DFT results

formula & symmetry & case & functional & remark & result \\
\hline
H/Mo(100) with 1.3 H atoms nm⁻² adsorbed on the originally clean surface & - & reaction H(g) → H(surface), simulation cell with a 0.79 nm² cross-section parallel to the surface & rev-vdW-DF2//r2SCAN+rVV10 & r2SCAN+rVV10 missed its lab check; r2SCAN+rVV10's magnetism here may be an artefact & mean reaction energy (from zero up to this coverage) -3.15 eV \\
rutile TiO2 with 1 Bi for Ti and 1 Ta for Ti in 16 formula units & - & lowest arrangement found, stress-free, space group P1 & PBEsol & not checked against measurements; the rutile cell can't hold a distortion that may lower it & lowest zone-center optical phonon (48-atom cell, no LO-TO splitting) 36 cm-1; highest zone-center optical phonon (48-atom cell, no LO-TO splitting) 804 cm-1 \\
Tl atom inserted into amorphous Al$_2$O$_3$ & - & mean over the most stable site of each cell & r2SCAN & not checked against measurements; a learned potential made the glass; charge or spin leaves the guest in some cells & transition level above valence band (+1/0) 4.01 eV \\
alpha-quartz SiO$_2$ & - & $\mathrm{Li_{i}}$-$\mathrm{C_{O}}$ pair, spin-polarized, total moment 1 μB at charge state +2 and 2 μB at charge state +1, not the lowest-energy structure but a metastable one at charge state +2 & HSE06 & one charge is never the lowest (negative U); it has rearranged away from the named sites; the pair isn't bound at some charges; such values missed their lab check & relaxation energy (charge +2, from the geometry of charge +1) 1.55 eV; relaxation energy (charge +1, from the geometry of charge +2) 1.09 eV \\
HfO$_2$(-111) (monoclinic, hydroxylated, terminal OH 2.3/nm², bridging OH 2.3/nm²) & - & band of the bend of OH bonded to Hf (one mode per cell) at the reacting site before the step O-H* + AlEt3 → O-AlEt2* + C2H6, cell covering 1.3 square nanometres & rev-vdW-DF2 & not checked against measurements & infrared intensity (per cell, field normal to the surface) 23 km/mol \\
near-interfacial O vacancy in the HfO$_2$/GaAs(001) heterostructure (Ga-terminated substrate) & - & 2.3 Å into the amorphous HfO2 from interface 2, the lower cation-terminated (001) face of GaAs against HfO2, at a site bonded to 3 Hf, Fermi level at the VBM of GaAs, against O2 molecules & r2SCAN & one site in one model; the defect moves or rebonds away from this site; not converged with the cell's size; a lower structure may be missing; not checked against measurements & formation energy (charge +2) 2.78 eV \\
titanium substituting for aluminum at the Σ9 (221)[1-10] symmetric tilt grain boundary in CsCl-type RuAl & - & on the Al site under the strongest compression, 1 solute/0.80 nm² & r2SCAN & not checked against measurements & segregation energy from a substitutional site in bulk RuAl (negative if bound) 0.33 eV \\
SiC & P63mc & Cl on C's site at the Si core of the basal 90° Shockley partial, 4H polytype, Burgers vector 1/3⟨1-100⟩, line along ⟨11-20⟩, glide plane (0001), core structure: glide set, with the double-period reconstruction, one defect per 12.3 Å of line & r2SCAN & - & distance from Cl to its nearest atom (at the core, charge +3) 2.30 Å; Löwdin charge of Cl (at the core, charge +3) 0.03 e; distance of its best site from the core's centre (charge +3) 3.1 Å; excess Voronoi volume of its best site in the clean core (charge +3) 13.0 % \\